Formula	Space group	System	observed	Method	Remark	Result
ZrTiNb2N4	P3m1	(11-20) surface, 7.5 Å film	-	MS-B86bl	-	DOS near EF (about ±0.2 eV) 0.567 states/eV per atom
ScHf2Fe9	R-3m	neutral Hf vacancy, 36-atom cell, from the pure elements	-	TM	doubtful: it includes the strain energy of another functional's geometry	defect formation enthalpy ΔHf 2.39 eV
WAs2	C2/m	substitutional iron on the tungsten site (Fe_W), 1/12 substitution	-	PET-OMat-S (machine-learned potential)	-	substitution energy E_sub 0.45 eV
ordered Ga0.4Al0.6N(001) surface	I4/mmm	thickness t = 10.3 Å	-	DFT-LDA	-	E_vac − E_CBM 2.51 eV
Ni5Si2	Cccm	-	Ni5Si2 (P321): formation enthalpy = -302 kJ/mol, or -0.447 eV/atom (298 K)	r2SCAN meta-GGA	-	ΔEf -0.43 eV atom⁻¹
Cu3Zn	I4/mmm	substitutional cadmium on the zinc site (Cd_Zn), 1/9 substitution	-	r2SCAN-L	-	DOS near EF (about ±0.4 eV) 0.283 states/eV per atom
ordered Ga0.5Al0.5As	P3m1	substitutional tin on the gallium site (Sn_Ga) (site 1 of 3), 1/12 substitution	-	r2SCAN meta-GGA	-	substitution energy E_sub 1.64 eV
chalcopyrite ZnGeSb2	-	-	-	HSE06 hybrid DFT	-	ΔEf -0.07 eV atom⁻¹